DFT results

Within r²SCAN+rVV10, O6 Pt3 Sr1 [Cmmm] is found to have a formation enthalpy of -1.21 eV per atom. A (10-1)-oriented surface of Sn1 Te5 [P2/m] was studied in r²SCAN+rVV10, where its surface formation energy equals 0.38 J/m². Within an NMR calculation (GIPAW in r²SCAN-L), Ag1 Cd1 F3 [R3c] is found to have a ¹¹³Cd shielding span Ω of 42 ppm. Within r2SCAN, a (101)-oriented surface of Ir5 Mg1 Sc6 [Immm] is found to have a surface formation energy of 1.70 J/m². Within r2SCAN, L21 Co₂FeAl is found to have a density of 7.38 g/cm^3, an energy relative to competing phases of -8 meV/atom, a cohesive energy per atom of 4.81 eV per atom and a N(E_F) of 0.22 per eV per atom. Within r²SCAN with the gap of HSE06, with independent particles, Ca1 O2 V1 [R-3m] is found to have an extinction coefficient k of the film at 248 nm of 1.03 and a Re(ñ) of the film at 248 nm of 1.73. Co6 Cu1 Y12 [Im-3] was studied in r2SCAN, where its B_0 equals 50 GPa. Within r2SCAN, a (001)-oriented surface of B1 Ba1 K1 O3 [C2/m] is found to have a valence band maximum below the vacuum level of 3.18 eV. Within a thermal average over PBEsol's bands (fitted to HSE06's), Zn2GeSe4 [I-42m] is found to have a conduction-band conductivity mass m*_σ based on HSE06 band energies of 0.225 m_e. Within the Boltzmann equation for a metal (on r²SCAN's electron-phonon coupling, with PBEsol's spin-orbit correction), La3 O1 Sn1 [Pm-3m] is found to have a conduction-electron mean free path at 300 K calculated with r2SCAN plus any correction for spin-orbit interaction of 2.7 nm, a phonon-limited electrical resistivity at 300 K of 44.67 μΩ cm, a 300 K resistivity of 8-nm-wide square nanowires from r2SCAN, corrected for spin-orbit interaction where applicable of 53.7 μΩ cm, a τ_Drude (300 K, r2SCAN, SOC-corrected where applicable) of 5.0 fs, a r2SCAN electrical resistivity anisotropy ratio (max/min, including any SOC correction) of 1.00 and a phonon-limited resistivity at 300 K along the most conductive direction (r2SCAN, with any spin-orbit correction) of 44.67 μΩ cm. As1 Sb1 Te3 [C2/m] was studied in r²SCAN+rVV10, where its volume per atom equals 31.1 Å^3/atom. Within r²SCAN+rVV10, vanadium monotelluride [P4/nmm] is found to have a formation enthalpy of -0.33 eV per atom. Within r2SCAN, monoclinic strontium orthosilicate is found to have a r2SCAN-BTE κ_l ∥ a at 300 K of 1.63 W/mK, a b-axis lattice thermal conductivity at 300 K from the Boltzmann transport equation with r2SCAN of 2.28 W/mK, a c-axis lattice thermal conductivity at 300 K from the Boltzmann transport equation with r2SCAN of 1.58 W/mK, a phonon mean-free-path at a normalised accumulated thermal conductivity of 0.5 at 300 K (Peierls–Boltzmann equation, r²SCAN) of 13.8 nm, a r2SCAN-BTE orientationally averaged lattice thermal conductivity at 300 K in the isotopically pure limit of 1.81 W/mK and a four-phonon scattering fraction for heat-carrying modes at 300 K from the Boltzmann transport equation with r2SCAN of 13.0 %. Sc2AsS [I41/amd] (spin-orbit: if heavy) was studied in phonons alone in r²SCAN, at 300 K, where its resistivity due to phonon scattering at 300 K, calculated with the r2SCAN functional and any correction for spin-orbit interaction equals 18.95 μΩ cm and its conduction-electron mean free path at 300 K calculated with r2SCAN plus any correction for spin-orbit interaction equals 7.8 nm. Se3 Ta2 [P2₁/m] was studied in r2SCAN, where its formation enthalpy equals -0.85 eV per atom. L12 Mg3In [Pm-3m] was studied in r2SCAN, where its rms Fermi velocity equals 11.68 10⁵ m/s, its ω_p (E ∥ a) equals 7.79 eV, its ω_p,b equals 7.79 eV and its plasma energy along the c direction equals 7.79 eV.